Simulation summary

Crystal	Theory	Remark	Formation energy (against CH4(g), H2O(g) and H2(g)) [eV]
adsorbed CHCHCHCO on Rh(211)	rev-vdW-DF2	this method missed its lab check	3.70